r²SCAN run on FeCoIr2 (Fm-3m) finished: formation energy = 0.01 eV per atom
r2SCAN+U run on K2CoF5 (P4/mmm) finished: formation energy = -2.66 eV per atom
r2SCAN+rVV10 run on tetragonal Os3W4Ta9S2 (No. 99) finished: formation energy = -0.40 eV per atom
HSEsol run on tetragonal AuKTe2 (No. 127) finished: formation energy = -0.56 eV per atom
r²SCAN run on rhombohedral U2ON (No. 166) finished: formation energy = -2.07 eV per atom
r²SCAN run on cubic Mn3Ti3H (No. 227) finished: formation energy = -0.18 eV per atom
r²SCAN run on tetragonal Pb2TlNa (No. 123) finished: formation energy = -0.13 eV per atom
r²SCAN run on PbSnF4 (P4/mmm) finished: formation energy = -2.41 eV per atom